DFT results

r²SCAN predicts that calcite-type YbBO3 has a Wulff-averaged surface energy of 0.97 J/m2, a proportion of the equilibrium particle surface occupied by the dominant facet type of 69 %, a flatness of the equilibrium crystal habit of 1.22, a Wulff shape elongation of 1, a sphericity of the Wulff shape of 0.90 and a nanoparticle formation energy (size 5 nm) of -3.023 eV per atom.
HSE06 predicts that ZnTiN2 (#4) has a calculated energy band gap of 2.9 eV.
r²SCAN predicts that Ba8Bi4Sc3GaO24 (#221) (element: O) has an energy to create one oxygen vacancy on a crystal facet of 0.71 eV.
r²SCAN predicts that Heusler Ni2MnSb (Fm-3m) has a heat of formation of -0.2 eV per atom.
r2SCAN+rVV10 gives Ca2SnTe3 (#71) a heat of formation of -1.4 eV per atom.
r2SCAN+rVV10 predicts that a (1 0 0)-oriented surface of Al6ON5Cl (#9) has a surface formation energy of 0.5 J/m2.
r²SCAN predicts that Sc2S3 (#2) (remark: with most of the surface rearranged) has a Wulff-averaged surface energy of 0.27 J/m2, a proportion of the equilibrium particle surface occupied by the dominant facet type of 69 %, a flatness of the equilibrium crystal habit of 4.06, a Wulff shape elongation of 1.27, a sphericity of the Wulff shape of 0.62 and a nanoparticle formation energy (size 5 nm) of -2.090 eV per atom.
Experiment gives TaC (phase not stated) a mean surface energy of 1.29 J/m² (1373 K). PBEsol predicts that rock-salt TaC (Fm-3m) (face: (1 1 1)) has a Wulff-averaged surface energy of 1.84 J/m2, a proportion of the equilibrium particle surface occupied by the dominant facet type of 100 %, a flatness of the equilibrium crystal habit of 1, a Wulff shape elongation of 1, a sphericity of the Wulff shape of 0.81 and a nanoparticle formation energy (size 5 nm) of -0.489 eV per atom.
r2SCAN+rVV10 predicts that BeHfTe (#129) has a largest local moment of 0.35 Bohr magnetons, a spontaneous magnetization of 0.00 T, a magnitude of the spin polarization at the Fermi level of 0.00 % and a min(E_non-FM) − EFM of -6.3 meV per magnetic atom.
RPBE predicts that the (001) surface of Ta32GaSe7 (P4mm) (slab: large) has a RPBE-calculated hydrogen adsorption energy ΔE_H* of 0.13 eV, a RPBE-calculated nitrogen adsorption energy ΔE_N* of 0.67 eV and a DFT-RPBE ΔΔE_ads(H − N) of -0.54 eV.
r²SCAN predicts that TaNb2O6 (#14) has a largest local moment of 0.19 Bohr magnetons, a spontaneous magnetization of 0.00 T and a min(E_non-FM) − EFM of -3 meV per magnetic atom.
r²SCAN gives interstitial C in ScHf5Pd16Si7 (Pmm2) a binding energy for single-C insertion of 1.74 eV, a volume change on inserting one C atom of -0.2 Å3 and a ΔM_tot of the cell on adding one C atom of 0.00 Bohr magnetons.